Within transition-state theory on optB88-vdW//r2SCAN+rVV10, the reaction MoO2Cl2 → MoO2Cl2* (in which the surface's O-Si bond parts) at a full inhibitor layer of aniline (bound by aniline → C6H6N* + H*; 1.4 per nm²), less one molecule per cell, on dried amorphous SiO2, with strained, exposed Si and 1.4 free OH per nm² (1.45 nm² cell, gas at 10 Pa) (remark: not checked against measurements; an unconfirmed saddle; one patch of a glass that a learned potential made; the product can fall back, so it assumes a further step that takes 1 s; the slab has a lower form; with estimated vibrations) is found to have a log10 of the net rate per site in s⁻¹ at 250 °C, ignoring competing reactions of 3.7, a log10 of the net rate per site in s⁻¹ at 400 °C, ignoring competing reactions of 0.6 and a log10 of the net rate per site in s⁻¹ at 550 °C, ignoring competing reactions of -1.9.